Calculated properties

Compound & Symmetry & Theory & Calculated band gap [eV] \\
\hline
monoclinic Ba$_{4}$Mg(CN$_{2}$)$_{4}$F$_{2}$ & P2$_{1}$/c, No. 14 & hybrid DFT (HSE06) & 4.96 \\
orthorhombic Cs$_{2}$(O$_{2}$)(OH) & Fmmm, No. 69 & DFT (r2SCAN) & 0.67 \\
monoclinic platinum arsenide Pt$_{5}$As$_{2}$ & C2/c, No. 15 & DFT (r2SCAN) & 0.00 \\
trigonal lead mercury plutonium bromide PbHgPuBr$_{6}$ & P312, No. 149 & hybrid DFT (HSE06) & 0.75 \\
triclinic C$_{11}$H$_{10}$N$_{2}$O$_{5}$S & P-1, No. 2 & hybrid DFT (HSE06) & 5.30 \\
Pd4Ag3Au & I4/mmm & DFT (r2SCAN) & 0.00 \\
LaAg2IrO6 & P21/c & hybrid DFT (HSE06) & 0.26 \\
monoclinic AsSF & P2$_{1}$/m, No. 11 & hybrid DFT (HSE06) & 3.44 \\
BaLaInSe4 & P21/m & hybrid DFT (HSE06) & 1.94 \\
monoclinic Zn$_{2}$ScO$_{2}$(PO$_{4}$) & C2/c, No. 15 & hybrid DFT (HSE06) & 4.94 \\
triclinic Ag$_{2}$Fe(BO$_{3}$)$_{2}$ & P-1, No. 2 & hybrid DFT (HSE06) & 0.51 \\
orthorhombic intermetallic Zr$_{2}$Pt$_{3}$ & Cmcm, No. 63 & DFT (r2SCAN) & 0.00 \\